According to WC, K$_2$MnCl$_4$Br$_2$ in I4/mmm (+1.2% axial strain in the [001] direction) has a maximum atom-resolved spin moment of 2.936 Bohr magnetons.
According to LDA, NaMnBi in P4/nmm has a maximum atom-resolved spin moment of 3.736 Bohr magnetons. Experiment gives it an ordered moment of 4.58 μB (PbFCl type, for Mn, extrapolated to 0 K).